Calculated properties

Q: What does r2SCAN give for La8O8NS2F (space group P2/m)?
A: The heat of formation is -3.4 eV atom⁻¹.

Task: estimate the r2SCAN result for GaAl (space group Cmcm).
Answer: heat of formation 0.1 eV atom⁻¹

Task: estimate the r2SCAN result for ThRu2Ge2 (space group I4/mmm).
Answer: heat of formation -0.7 eV atom⁻¹

Q: What does r2SCAN give for Ti4C3F (space group P63/mmc)?
A: The heat of formation is -1.3 eV atom⁻¹.

Q: What does r2SCAN+rVV10 give for Ga7P7H3Cl3 (space group Pmn21)?
A: The heat of formation is -0.6 eV atom⁻¹.

Q: What does r2SCAN+rVV10 give for PdTe4 (space group Pmna)?
A: The heat of formation is -0.1 eV atom⁻¹.

Task: estimate the r2SCAN+U result for SrCa15YCu31O64 (space group P1).
Answer: heat of formation -1.5 eV atom⁻¹

Task: estimate the r2SCAN result for CsTi5O8 (space group Pm).
Answer: heat of formation -3.0 eV atom⁻¹

Q: What does r2SCAN+rVV10 give for Ag2HgSiO4 (space group Fmm2)?
A: The heat of formation is -1.2 eV atom⁻¹.

Q: What does r2SCAN give for Sr5Ta4O15 (space group P-3c1)?
A: The heat of formation is -3.3 eV atom⁻¹.

Q: What does r2SCAN+rVV10 give for MgHg3S4 (space group I-42m)?
A: The heat of formation is -0.6 eV atom⁻¹.

Q: What does r2SCAN give for Os2AlSi (space group Fm-3m)?
A: The heat of formation is -0.4 eV atom⁻¹.

Task: estimate the r2SCAN result for KY2Pt6 (space group P-3m1).
Answer: heat of formation -0.9 eV atom⁻¹

Q: What does r2SCAN give for Mn13Ge2 (space group P-1)?
A: The heat of formation is 0.0 eV atom⁻¹.

Q: What does r2SCAN+rVV10 give for Sc6S7 (space group R-3)?
A: The heat of formation is -2.2 eV atom⁻¹.

Q: What does SCAN give for zinc-blende GaAs (space group F-43m)?
A: The heat of formation is -0.4 eV atom⁻¹.
When it is measured, the formation enthalpy is -71 kJ/mol (298 K).